First-principles data

| Compound | Space group | Case | Functional | Remark | Result |
|---|---|---|---|---|---|
| MnGeS₃ | P2₁/m | - | r²SCAN+rVV10 | - | ρ 3.79 g cm⁻³; E_hull (compound itself excluded from the hull) 96 meV/atom; cohesion energy 3.95 eV atom⁻¹; density of states at the Fermi level 0.15 per eV per atom |
| Zr₂Be₂Te | P-6m2 | - | DFT-r2SCAN | - | bulk modulus 109 GPa |
| InVI₃ | Pnma | - | a test of r²SCAN+U+rVV10's magnetic order (no splitting calculated) | not an altermagnet | average altermagnetic spin splitting (HSE06) 0.000 eV |
| GaGe₃N₅ | P2₁ | - | DFT-r2SCAN | - | ρ 5.37 g cm⁻³; cohesion energy 4.47 eV atom⁻¹ |
| Ba₃La₂Sb₄ | Pnma | - | DFT-r2SCAN | - | volume 41.7 Å³ per atom |
| NiB2O4 | C2/c | - | DFT-HSE06 | - | HSE06 Young's modulus 306 GPa; elastic shear modulus 122.3 GPa; bulk modulus K at the HSE06 level 204 GPa |
| YBiIrO5 | P21/c | - | r²SCAN+rVV10 | - | largest atomic magnetic moment 0.16 μB; magnetization 0.00 T; FM stabilisation energy against the most favourable competing order -5.9 meV per magnetic atom |
| Au₇Sn₂ | C2/c | non-spin-polarized | DFT-r2SCAN | - | volume 19.1 Å³ per atom |
| Mn3Co4Al | Im-3m | - | DFT-r2SCAN | - | energy lowering from the most stable collinear to a spiral spin structure 0.0 meV per magnetic atom; turn angle per unit length of the magnetic spiral 0 ° per nm; deviation from collinearity of the nearest mutually rotated spins in the spin spiral 0.00 degrees; fraction of the spin-twist energy cost canceled by competing exchange interactions 0.00 % |
| Mg₃Co₂Ru(10-10) | P-3m1 | - | DFT-PBEsol | - | surface energy 1.05 J m-2 |
| Sr2FeTaO6 | P21/c | - | DFT (r²SCAN) | - | Eg (r2SCAN starting point of G0W0) 1.88 eV |
| Ru₄Si₃ | Pnma | non-spin-polarized | DFT-r2SCAN | - | volume 12.7 Å³ per atom |
| Fr4HgSb2 | R-3m | - | r²SCAN+rVV10 | - | net spin moment 0.00 μB per atom |
| CaMn2Fe14O24 | Cm | - | r²SCAN+U | - | formation energy -1.77 eV atom⁻¹ |
| Li8LuScTi4Te13 | P3m1 | - | DFT-r2SCAN | - | volume 25.2 Å³ per atom |
| Cs₂BiCu₃S₄ | P2₁/m | - | r²SCANh | - | computed energy band gap 1.37 eV |